Computed values

formula; space group; case; theory; CBM depth below vacuum [eV]
orthorhombic SnGe5; No. 44; (010) surface plane, 12.4 Å thick hydrogen-passivated film; DFT (PBEsol); 3.94